- monoclinic ZrO2 (space group P21/c), interstitial Hf, in the lowest form on its migration path: DFT (PBEsol) (remark: a rival form or path lies close; not checked against measurements) relaxation volume (charge state +4, electron reservoir at the VBM) 17.4 Å³, defect relaxation volume in charge state +4 at E_F = E_CBM 21.2 Å³
- B20 CoSi, Co_Si defect: DFT (PBEsol) (remark: not checked against measurements) defect relaxation volume 1.1 Å³, change in total magnetic moment due to the defect 4.3 Bohr magnetons, slope of the defect formation energy versus biaxial strain in the (001) plane (tensile positive) -20 meV/%, ∂E_form/∂ε for [100] uniaxial loading with free lateral relaxation, tensile strain positive -7 meV/%
- α-quartz SiO2 (space group No. 154), (H_i + O_i) complex, in its lowest form at each charge: DFT (r2SCAN) (remark: not checked against measurements) relaxation volume (charge state +1, electron reservoir at the VBM) 11.9 Å³, defect relaxation volume in charge state +1 at E_F = E_CBM 26.8 Å³, dE_f/dε_∥ ((001) biaxial strain, tension positive, charge state +1, E_F = E_VBM) -48 meV/%, strain derivative of the defect formation energy for uniaxial stress along [100] (tensile strain positive), charge state +1, E_F at the VBM, minimum over defect orientations -30 meV/%, max. dE_f/dε over orientations (uniaxial stress ∥ [100], tensile ε > 0, q = +1, E_F = E_VBM) -5 meV/%
- fluorite-type NiSi2, Li_Ni defect: DFT (r2SCAN) (remark: not checked against measurements) defect relaxation volume 4.6 Å³, slope of the defect formation energy versus biaxial strain in the (001) plane (tensile positive) -28 meV/%, ∂E_form/∂ε for [100] uniaxial loading with free lateral relaxation, tensile strain positive -8 meV/%